Calculated properties

## H_i near the a-SiO2/1L-MoS2 interface, 0.4 Å into the monolayer MoS2 from interface 2, bonded to 1 O at charge +1, bonded to 1 S at charge -1, Fermi level at the VBM of monolayer MoS2, against H2 molecules
HISS results
remark: one site in one model; not converged with the cell's size; not checked against measurements
formation energy of the defect with charge q = -1: 3.32 eV

## CH2CH2OH on N(CH3)2-precovered Mo(110) (4.5 N(CH3)2/nm²), slab area 1.12 × 10⁻¹⁴ cm² per cell
RPBE//rev-vdW-DF2 results
remark: the same calculation in rev-vdW-DF2 missed its lab check on clean surfaces; the layer rearranges into a higher form than its reference, and a lower one may exist
formation energy relative to CH4(g), H2O(g) and H2(g): 3.45 eV
coverage-induced change in adsorption energy from the clean surface (positive if weaker): 1.26 eV

## a Si vacancy near the interface of SiO2 on 4H-SiC(11-20), 5.3 Å into the 4H-SiC from interface 1, at a site bonded to 4 C, Fermi level at the VBM of 4H-SiC, against Si
HISS results
remark: one site in one model; the defect moves or rebonds away from this site; not checked against measurements
formation energy of the defect with charge q = +2: 4.28 eV
formation energy of the defect with charge q = +1: 5.72 eV
formation energy of the defect with charge q = 0: 8.11 eV

## CCH2CH2C on N/Ir(111) at an N precoverage of 3.9 atoms/nm², slab area 1.03 × 10⁻¹⁴ cm² per cell
rev-vdW-DF2 results
remark: this method missed its lab check on clean surfaces
ΔE_form (ref. CH4(g) and H2(g)): 3.43 eV
coverage-induced change in adsorption energy from the clean surface (positive if weaker): 0.81 eV

## BH2 adsorbed on Ru(10-15) precovered with 1.8 acac per nm², 1.69 nm² cell, acac: acetylacetonate
rev-vdW-DF2 results
remark: this method missed its lab check on clean surfaces
ΔE_form (ref. BH3(g) and H2(g)): -3.05 eV

## CHC on C/Rh(111) at an C precoverage of 4.0 atoms/nm², slab area 1.01 × 10⁻¹⁴ cm² per cell
RPBE//rev-vdW-DF2 results
remark: the same calculation in rev-vdW-DF2 missed its lab check on clean surfaces
ΔE_form (ref. CH4(g) and H2(g)): 3.70 eV
coverage-induced change in adsorption energy from the clean surface (positive if weaker): 0.50 eV

## SiH2CH3 adsorbed on Si-terminated PtSi(011) (axes b < a < c) precovered with 4.4 PF3 per nm², slab area 1.58 × 10⁻¹⁴ cm² per cell
r2SCAN+rVV10//rev-vdW-DF2 results
remark: the same calculation in rev-vdW-DF2 missed its lab check on clean surfaces; the layer rearranges into a lower form than its reference; the search may have missed a lower arrangement of the layer
formation energy relative to CH4(g), SiH4(g) and H2(g): -0.10 eV
coverage-induced change in adsorption energy from the clean surface (positive if weaker): 0.82 eV

## CH3CH(CH2)NCCH3 adsorbed on Co/Si-terminated CoSi2(110)
r2SCAN+rVV10//rev-vdW-DF2 results
remark: the same calculation in rev-vdW-DF2 missed its lab check
formation energy relative to CH4(g), NH3(g) and H2(g): 3.93 eV

## Al(N(CH3)2)(Me-amd) adsorbed on Al/Cu-terminated η2-CuAl(001) (axes b < c < a), Me-amd: N,N'-dimethylacetamidinate
r2SCAN+rVV10//rev-vdW-DF2 results
remark: the same calculation in rev-vdW-DF2 missed its lab check
formation energy relative to Al(s), CH4(g), NH3(g) and H2(g): 3.72 eV

## Si-terminated (10-11) slab of hexagonal MoSi2 with adsorbed cyclic CH2CH2CH2CHCHCH
RPBE//rev-vdW-DF2 results
remark: the same calculation in rev-vdW-DF2 missed its lab check
ΔE_form (ref. CH4(g) and H2(g)): 6.58 eV

## Ga-vacancy defect near the interface of a pseudomorphically strained Al0.5Ga0.5N epilayer on GaN(0001), 6.0 Å into the Al0.5Ga0.5N from interface 2, the N face, (000-1), of GaN against Al0.5Ga0.5N, at a site bonded to 4 N, Fermi level at the VBM of GaN, against α-Ga
HISS results
remark: one site in one model; the defect moves or rebonds away from this site; not converged with the cell's size; a hybrid's energy for a metal is a doubtful reference; not checked against measurements
formation energy of the defect with charge q = +4: 5.58 eV

## Hf(NH3)I2 on Hf/N-terminated HfN(100)
r2SCAN+rVV10//rev-vdW-DF2 results
remark: the same calculation in rev-vdW-DF2 missed its lab check
formation energy relative to Hf(s), HI(g), NH3(g) and H2(g): -5.71 eV